First-principles data

compound & theory & remark & activation energy for migration of the Mn–vacancy pair on Cu sites [eV] \\
\hline
Mn migration in bulk Cu & GGA-PBEsol & the same calculation in r2SCAN missed its lab check & 0.78 \\